First-principles data

We ran harmonic transition-state theory on optB88-vdW//rev-vdW-DF2 on the transfer of one chlorine atom from CoCl₂* to the surface, leaving CoCl*, on H-modified CoSi(100) (Co/Si-terminated, 15.4 preadsorbed H/nm²) (A = 1.17 nm²) (remark: the same calculation in rev-vdW-DF2 missed its lab check on clean surfaces' barriers; the program warned about an electronic state; the barrier may be too high, as the path starts above the reactants' lowest state) and found that its log10 of the backward rate constant in s⁻¹ (300 °C, per site at unit coverages) is 7.6.
We ran harmonic transition-state theory on r²SCAN+rVV10//rev-vdW-DF2 on the surface reaction SiH₃CH₃* → SiH₂CH₃* + H* on nickel-terminated δ-Ni₂Si(100) (axes b < a < c) precovered with 5.7 chlorine atoms/nm² (A = 1.05 nm²) (remark: the same calculation in rev-vdW-DF2 missed its lab check on clean surfaces' barriers; the layer rearranges into a higher form than its reference, and a lower one may exist; the saddle is mainly another motion than the bond's breaking) and found that its log10 of the backward rate constant in s⁻¹ (300 °C, per site at unit coverages) is 8.4.
When the reaction MoOCl4* → MoOCl3* + Cl* on Mo(110) precovered with 10.7 O per nm² (1.12 nm² cell) is calculated with harmonic transition-state theory on optB88-vdW//rev-vdW-DF2 (remark: the same calculation in rev-vdW-DF2 missed its lab check on clean surfaces' barriers; the layer rearranges into a higher form than its reference, and a lower one may exist; an adsorbed state may be short-lived; it may split as it lands; a ligand has nearly left the adsorbed molecule; the layer has a lower arrangement that the search missed; the barrier may be far too high, as the path may not begin at the reactant's lowest pose; a lower path, on which other bonds change too, may exist), the log10 of the backward rate constant in s⁻¹ (300 °C, per site at unit coverages) is -4.4.
We ran harmonic transition-state theory on rev-vdW-DF2 on SiH₂Cl₂* dissociation to SiH₂Cl* + Cl* on the (112) face of Si-terminated tetragonal WSi₂ carrying 4.8 CH₃ per nm² (A = 1.24 nm²) (remark: this method missed its lab check on clean surfaces' barriers; the surface itself rearranges; the layer rearranges into a higher form than its reference, and a lower one may exist; the barrier may be too high, as the path starts above the reactants' lowest state) and found that its log10 of the backward rate constant in s⁻¹ (300 °C, per site at unit coverages) is 2.9.
We ran harmonic transition-state theory on RPBE//rev-vdW-DF2 on the reaction Rh(EtCp)(cod)* + O* → Rh(cyclo[CH2CH2CHCHCH2CHCHCH])(EtCp)* + OH* on Rh(111) (cod: 1,5-cyclooctadiene) (remark: an adsorbate's ring lies on the surface, and has nearly left its metal) and found that its log10 of the backward rate constant in s⁻¹ (300 °C, per site at unit coverages) is -1.2.
When dissociation of adsorbed Si₂H₆ into 2 SiH₃* on Si-terminated Mo₃Si(110) precovered with 3.7 N(CH₃)₂ nm⁻² (A = 1.35 nm²) is calculated with harmonic transition-state theory on r²SCAN+rVV10//rev-vdW-DF2 (remark: the same calculation in rev-vdW-DF2 missed its lab check on clean surfaces' barriers; the layer rearranges into a higher form than its reference, and a lower one may exist; the search may have missed a lower arrangement of the layer), the log10 of the backward rate constant in s⁻¹ (300 °C, per site at unit coverages) is 11.5 and the log10 of the reaction probability per collision from the gas (300 °C, if the layer doesn't block it) is 0.0.
When SiH₂I₂* → SiH₂I* + I* on Cl-precovered, Si-terminated TaSi₂(10-12) (9.2 Cl/nm²) (A = 1.53 nm²) is calculated with harmonic transition-state theory on r²SCAN+rVV10//rev-vdW-DF2 (remark: the same calculation in rev-vdW-DF2 missed its lab check on clean surfaces' barriers; the surface itself rearranges; the layer rearranges into a higher form than its reference, and a lower one may exist; the layer has a lower arrangement that the search missed; the barrier may be too high, as the path starts above the reactants' lowest state; counts from the reactant's rearranged layer; the top may be too high, as its layer is in a higher form than the reactant's; may include a further rebuilding of the surface; the layer is metastable; DFT didn't follow the whole path), the log10 of the backward rate constant in s⁻¹ (300 °C, per site at unit coverages) is 1.8.
When the loss of adsorbed cyclo[CH₂CH₂CHCHCH₂CHCHCH] from adsorbed Ir(cyclo[CH₂CH₂CHCHCH₂CHCHCH])(MeCp), leaving adsorbed Ir(MeCp), on Ir(100) is calculated with harmonic transition-state theory on optB88-vdW//rev-vdW-DF2 (remark: the same calculation in rev-vdW-DF2 missed its lab check on barriers; close to its periodic image, so may depend on the cell's size; DFT didn't follow the whole path), the log10 of the backward rate constant in s⁻¹ (300 °C, per site at unit coverages) is -5.5.
When the reaction Ni(EtCp)2* → Ni(cyclo[C(CHCH3)CHCHCHCH])(EtCp)* + H* on Al/Ni-terminated NiAl(110) is calculated with harmonic transition-state theory on RPBE//rev-vdW-DF2 (remark: an adsorbate's ring lies on the surface, and has nearly left its metal), the log10 of the backward rate constant in s⁻¹ (300 °C, per site at unit coverages) is 12.5.
We ran harmonic transition-state theory on r²SCAN+rVV10//rev-vdW-DF2 on the decomposition of surface-bound SiCl₄ to surface-bound SiCl₃ and Cl on Si-terminated IrSi(011) (b < a < c) bearing an P precoverage of 10.2 per nm² (A = 1.57 nm²) (remark: the same calculation in rev-vdW-DF2 missed its lab check on clean surfaces' barriers; the surface itself rearranges; the layer rearranges into a higher form than its reference, and a lower one may exist; an adsorbed state may be short-lived; DFT didn't follow the whole path) and found that its log10 of the backward rate constant in s⁻¹ (300 °C, per site at unit coverages) is 8.0.
When the reaction Ru(PhEt)* → Ru(cyclo[C(CHCH3)CHCHCHCHCH])* + H* on Ru(0001) (PhEt: ethylbenzene) is calculated with harmonic transition-state theory on optB88-vdW//rev-vdW-DF2 (remark: the same calculation in rev-vdW-DF2 missed its lab check on barriers; an adsorbate's ring lies on the surface, and has nearly left its metal), the log10 of the backward rate constant in s⁻¹ (300 °C, per site at unit coverages) is 2.8.